r²SCAN+rVV10 gives bis(ethylcyclopentadienyl)ruthenium adsorbed on a full inhibitor layer of thiophene (bound by thiophene → C4H3S* + ½ H2; 4.7 per nm²), less one molecule per cell, on clean Cu(111) (supercell area of 1.48 nm²) a shortest distance from the molecule's Ru to an inhibitor's H of 2.95 Å, a height of the precursor's Ru above the undisturbed layer's top heavy atom of 2.4 Å and a net Bader charge of the adsorbed molecule of 0.00 e. r²SCAN+rVV10 gives bis(ethylcyclopentadienyl)ruthenium adsorbed on a full inhibitor layer of butylsilane (bound by SiH3(nBu) → SiC4H11* + ½ H2; 5.6 per nm²) on clean TiN(100) (supercell area of 1.78 nm²) a shortest distance from the molecule's Ru to an inhibitor's H of 3.17 Å, a height of the precursor's Ru above the undisturbed layer's top heavy atom of 3.5 Å and a net Bader charge of the adsorbed molecule of 0.01 e.